DFT results

orthorhombic Cs2Hg2S5SeY2 [Amm2]
functional: vdW-DF-cx
directional harmonic mean hole mass ⟨1/m_h*⟩⁻¹: 0.579 m_0
CsYHgSe3–CsYHgS3 mixing energy (Cmcm endmembers as reference): 7.323 meV atom⁻¹

monoclinic ordered W0.5Mo0.5Te2 [C2/m]
functional: LDA
remark: doubtful
directional harmonic mean hole mass ⟨1/m_h*⟩⁻¹: 1.520 m_0

Al3InP2Sb2 [Cm]
functional: PBE
directional harmonic mean hole mass ⟨1/m_h*⟩⁻¹: 0.188 m_0
Hill-averaged shear modulus G_H: 32.99 GPa
Hill-averaged Young's modulus: 83.26 GPa
highest zone-center phonon frequency of the computed cell: 411.0 cm⁻¹
In2PSb–Al2PSb mixing energy (Cm endmembers as reference): 11.75 meV atom⁻¹
ν_VRH: 0.262

monoclinic Al2GaInN6Sc2 [C2]
functional: optB88-vdW
directional harmonic mean hole mass ⟨1/m_h*⟩⁻¹: 0.546 m_0

trigonal GaInSeTe [P3m1], 2D sheet, 3 monolayers
functional: PBE+D3(BJ)
directional harmonic mean hole mass ⟨1/m_h*⟩⁻¹: 0.269 m_0

monoclinic Al6AsP5 [Cm]
functional: PBEsol
directional harmonic mean hole mass ⟨1/m_h*⟩⁻¹: 0.326 m_0
AlP–AlAs mixing energy (F-43m endmembers as reference): 2.625 meV atom⁻¹

tetragonal AsO5Ta [P4/nmm]
functional: LDA
remark: doubtful
directional harmonic mean hole mass ⟨1/m_h*⟩⁻¹: 2.721 m_0

monoclinic GeSSe3Sn [Pm]
functional: r2SCAN+D3(BJ)
directional harmonic mean hole mass ⟨1/m_h*⟩⁻¹: 0.545 m_0

rhombohedral boron nitride, 2D sheet, 2 monolayers
functional: non-SCC DFTB+LJ (tight binding)
directional harmonic mean hole mass ⟨1/m_h*⟩⁻¹: 0.641 m_0

monoclinic HfSSe [C2/m]
functional: LDA
directional harmonic mean hole mass ⟨1/m_h*⟩⁻¹: 0.242 m_0

orthorhombic ordered GaP0.4As0.6 [Imm2]
functional: r2SCAN
directional harmonic mean hole mass ⟨1/m_h*⟩⁻¹: 0.194 m_0

P-aurous bromide
functional: rev-vdW-DF2
remark: doubtful
directional harmonic mean hole mass ⟨1/m_h*⟩⁻¹: 0.706 m_0

monoclinic Cd3SSe2TeZn [Cm]
functional: LDA
directional harmonic mean hole mass ⟨1/m_h*⟩⁻¹: 0.160 m_0
Hill-averaged shear modulus G_H: 18.82 GPa
Hill-averaged Young's modulus: 51.09 GPa
highest zone-center phonon frequency of the computed cell: 276.1 cm⁻¹
Cd3ZnS2Se2–Cd3ZnTe2Se2 mixing energy (Cmm2 endmembers as reference): 10.92 meV atom⁻¹

Hf3S7SeZr, 2D sheet
functional: PBE
directional harmonic mean hole mass ⟨1/m_h*⟩⁻¹: 0.246 m_0
mixing enthalpy ΔH_mix with respect to Hf3ZrS8 and Hf3ZrSe8 in the same 2D structure: 0.540 meV atom⁻¹

monoclinic ordered SnS1.5Se0.5 [Cm]
functional: LDA
remark: doubtful
directional harmonic mean hole mass ⟨1/m_h*⟩⁻¹: 0.572 m_0

monoclinic germanium monophosphide [C2/m], 2D sheet, 2 monolayers
functional: r2SCAN+D3(BJ)
directional harmonic mean hole mass ⟨1/m_h*⟩⁻¹: 0.947 m_0

Li2HCl [R-3m]
functional: PBE
directional harmonic mean hole mass ⟨1/m_h*⟩⁻¹: 0.775 m_0

triclinic Ge2O8SiSn [P1]
functional: revPBE+D3(BJ)
remark: doubtful
directional harmonic mean hole mass ⟨1/m_h*⟩⁻¹: 7.468 m_0

monoclinic ordered WTe1.5S0.5 [Cm]
functional: r2SCAN
directional harmonic mean hole mass ⟨1/m_h*⟩⁻¹: 1.325 m_0

monoclinic Al2TaNbO8 (aluminum tantalum niobium oxide) [Cm]
functional: LDA
directional harmonic mean hole mass ⟨1/m_h*⟩⁻¹: 2.658 m_0

monoclinic AsCs2H4O8P [Pm]
functional: PBEsol
remark: doubtful
directional harmonic mean hole mass ⟨1/m_h*⟩⁻¹: 6.325 m_0

cubic Bi2Ge2O7 [Fd-3m]
functional: PBE
remark: doubtful
directional harmonic mean hole mass ⟨1/m_h*⟩⁻¹: 2.893 m_0

Cd5HgS3Te2Se [Pm]
functional: mBJ
directional harmonic mean hole mass ⟨1/m_h*⟩⁻¹: 0.401 m_0

monoclinic GeO8SiSn2 [P2/m]
functional: rVV10
directional harmonic mean hole mass ⟨1/m_h*⟩⁻¹: 1.446 m_0

triclinic Cd6Hg2MgSe10Zn [P1]
functional: r2SCAN
directional harmonic mean hole mass ⟨1/m_h*⟩⁻¹: 0.232 m_0
Cd3HgZnSe5–Cd3HgMgSe5 mixing energy (Cm endmembers as reference): 0.017 meV atom⁻¹

beta-quartz germanium(IV) oxide [P6222]
functional: PBEsol
remark: doubtful
directional harmonic mean hole mass ⟨1/m_h*⟩⁻¹: 3.425 m_0

trigonal BaNbO6Sb [P312]
functional: PBEsol
directional harmonic mean hole mass ⟨1/m_h*⟩⁻¹: 1.897 m_0
highest zone-center phonon frequency of the computed cell: 698.0 cm⁻¹

monoclinic LiAgBi2I8 (lithium silver bismuth iodide) [C2/m]
functional: r2SCAN
directional harmonic mean hole mass ⟨1/m_h*⟩⁻¹: 1.101 m_0

Al2Ga2PAs2Sb [P2]
functional: PBE
directional harmonic mean hole mass ⟨1/m_h*⟩⁻¹: 0.124 m_0
Hill-averaged shear modulus G_H: 38.15 GPa
Hill-averaged Young's modulus: 94.93 GPa
highest zone-center phonon frequency of the computed cell: 375.0 cm⁻¹
Ga4PAs2Sb–Al4PAs2Sb mixing energy (P-42m endmembers as reference): 2.990 meV atom⁻¹
ν_VRH: 0.244

monoclinic SSe2 [C2]
functional: PBE+D3(BJ)
remark: doubtful
directional harmonic mean hole mass ⟨1/m_h*⟩⁻¹: 0.316 m_0

monoclinic In5Ga3Al2Sb10 (indium gallium aluminum antimonide) [Pm]
functional: r2SCAN+D3(BJ)
remark: doubtful: the gap is so narrow that the bands may be inverted
directional harmonic mean hole mass ⟨1/m_h*⟩⁻¹: 0.056 m_0

berlinite AlPO4 [P3121]
functional: revPBE+D3(BJ)
remark: doubtful
directional harmonic mean hole mass ⟨1/m_h*⟩⁻¹: 3.866 m_0